Simulation summary

Q: What does r²SCAN give for AlGa2Pt [Cmcm, #63]?
A: The EFG tensor eigenvalue V_zz for Ga is -1.93 ×10²¹ V/m², the EFG asymmetry (Ga) is 0.77, the absolute value of the nuclear quadrupole coupling constant of gallium is 7.97 MHz, the frequency of the uppermost Ga NQR line is 4.36 MHz, the EFG tensor eigenvalue V_zz for Al is 4.52 ×10²¹ V/m² and the EFG asymmetry (Al) is 0.83.

Task: estimate the r²SCAN result for PdMoHf4 [P4/mmm, #123].
Answer: EFG tensor eigenvalue V_zz for Mo 5.08 ×10²¹ V/m², EFG asymmetry (Mo) 0.00, absolute value of the nuclear quadrupole coupling constant of molybdenum 2.70 MHz, frequency of the uppermost Mo NQR line 0.811 MHz, EFG tensor eigenvalue V_zz for Pd -6.92 ×10²¹ V/m² and EFG asymmetry (Pd) 0.00

Task: estimate the r²SCAN result for ZnPdZr6 [Pm-3, #200].
Answer: EFG tensor eigenvalue V_zz for Zr 13.3 ×10²¹ V/m², EFG asymmetry (Zr) 0.25, absolute value of the nuclear quadrupole coupling constant of zirconium 56.8 MHz, frequency of the uppermost Zr NQR line 16.8 MHz, EFG tensor eigenvalue V_zz for Pd 0.00 ×10²¹ V/m² and EFG tensor eigenvalue V_zz for Zn 0.00 ×10²¹ V/m²

Task: estimate the r²SCAN result for Al2IrRhFe2Ti2 [P-4m2, #115].
Answer: EFG tensor eigenvalue V_zz for Ti 0.82 ×10²¹ V/m², EFG asymmetry (Ti) 0.96, absolute value of the nuclear quadrupole coupling constant of titanium 4.89 MHz, frequency of the uppermost Ti NQR line 0.943 MHz, EFG tensor eigenvalue V_zz for Rh 0.38 ×10²¹ V/m² and EFG asymmetry (Rh) 0.00

Task: estimate the r²SCAN result for Ti2CO [I41/amd, #141].
Answer: EFG tensor eigenvalue V_zz for Ti -7.60 ×10²¹ V/m², EFG asymmetry (Ti) 0.84, absolute value of the nuclear quadrupole coupling constant of titanium 45.4 MHz, frequency of the uppermost Ti NQR line 9.00 MHz, EFG tensor eigenvalue V_zz for C -0.93 ×10²¹ V/m² and EFG asymmetry (C) 0.00

Q: What does r²SCAN give for HfZr3 [P63/mmc]?
A: The EFG tensor eigenvalue V_zz for Hf is 9.17 ×10²¹ V/m², the EFG asymmetry (Hf) is 0.00, the absolute value of the nuclear quadrupole coupling constant of hafnium is 747 MHz, the frequency of the uppermost Hf NQR line is 160 MHz, the EFG tensor eigenvalue V_zz for Zr is 4.70 ×10²¹ V/m² and the EFG asymmetry (Zr) is 0.18.

Task: estimate the r²SCAN result for Ga2Ni3Ca [P6/mmm, #191].
Answer: EFG tensor eigenvalue V_zz for Ca 1.44 ×10²¹ V/m², EFG asymmetry (Ca) 0.00, absolute value of the nuclear quadrupole coupling constant of calcium 1.42 MHz, frequency of the uppermost Ca NQR line 0.305 MHz, EFG tensor eigenvalue V_zz for Ni 1.06 ×10²¹ V/m² and EFG asymmetry (Ni) 0.37

Q: What does r²SCAN give for Y3Mg3Pt2Ga [P-62m]?
A: The EFG tensor eigenvalue V_zz for Y is 5.66 ×10²¹ V/m², the EFG asymmetry (Y) is 0.61, the EFG tensor eigenvalue V_zz for Mg is 0.61 ×10²¹ V/m², the EFG asymmetry (Mg) is 0.34, the absolute value of the nuclear quadrupole coupling constant of magnesium is 2.94 MHz and the frequency of the uppermost Mg NQR line is 0.864 MHz.

Task: estimate the r²SCAN result for MoBa2N3 [Cmce, #64].
Answer: EFG tensor eigenvalue V_zz for Mo -7.04 ×10²¹ V/m², EFG asymmetry (Mo) 0.42, absolute value of the nuclear quadrupole coupling constant of molybdenum 3.74 MHz and frequency of the uppermost Mo NQR line 1.09 MHz

Q: What does r2SCAN+rVV10 give for Ra2H2Po [I4/mmm, #139]?
A: The EFG tensor eigenvalue V_zz for Po is 13.5 ×10²¹ V/m² and the EFG asymmetry (Po) is 0.00.

Q: What does r2SCAN+rVV10 give for ZrIn2I4Cl2 [C2/m, #12]?
A: The EFG tensor eigenvalue V_zz for In is -0.171 ×10²¹ V/m², the EFG asymmetry (In) is 0.25, the absolute value of the nuclear quadrupole coupling constant of indium is 3.18 MHz, the frequency of the uppermost In NQR line is 0.528 MHz, the EFG tensor eigenvalue V_zz for Zr is -11.4 ×10²¹ V/m² and the EFG asymmetry (Zr) is 0.01.

Q: What does r²SCAN give for RaTiSi2O7 [P-1]?
A: The EFG tensor eigenvalue V_zz for Ra is 14.2 ×10²¹ V/m², the EFG asymmetry (Ra) is 0.41, the EFG tensor eigenvalue V_zz for Ti is 2.94 ×10²¹ V/m², the EFG asymmetry (Ti) is 0.77, the absolute value of the nuclear quadrupole coupling constant of titanium is 17.6 MHz and the frequency of the uppermost Ti NQR line is 3.52 MHz.

Q: What does r2SCAN+U+rVV10 give for MnPbCs2Br6 [P-3m1, #164]?
A: The EFG tensor eigenvalue V_zz for Mn is 0.32 ×10²¹ V/m², the EFG asymmetry (Mn) is 0.00, the absolute value of the nuclear quadrupole coupling constant of manganese is 2.55 MHz, the frequency of the uppermost Mn NQR line is 0.766 MHz, the EFG tensor eigenvalue V_zz for Br is -10.7 ×10²¹ V/m² and the EFG asymmetry (Br) is 0.25.

Q: What does r²SCAN give for Sr2Rh4ZnSn3 [P-4m2]?
A: The EFG tensor eigenvalue V_zz for Sr is -0.77 ×10²¹ V/m², the EFG asymmetry (Sr) is 0.50, the absolute value of the nuclear quadrupole coupling constant of strontium is 5.69 MHz, the frequency of the uppermost Sr NQR line is 0.930 MHz, the EFG tensor eigenvalue V_zz for Zn is 2.06 ×10²¹ V/m² and the EFG asymmetry (Zn) is 0.00.

Q: What does r2SCAN+rVV10 give for InSe (indium monoselenide) [Pnnm, #58]?
A: The EFG tensor eigenvalue V_zz for In is -15.8 ×10²¹ V/m², the EFG asymmetry (In) is 0.18, the absolute value of the nuclear quadrupole coupling constant of indium is 295 MHz, the frequency of the uppermost In NQR line is 49.0 MHz, the EFG tensor eigenvalue V_zz for Se is -9.83 ×10²¹ V/m² and the EFG asymmetry (Se) is 0.80.

Q: What does r2SCAN+rVV10 give for Ba2Sc2Ge2O [I4/mmm]?
A: The EFG tensor eigenvalue V_zz for O is -0.67 ×10²¹ V/m², the EFG asymmetry (O) is 0.00, the absolute value of the nuclear quadrupole coupling constant of oxygen is 0.418 MHz and the frequency of the uppermost O NQR line is 0.125 MHz.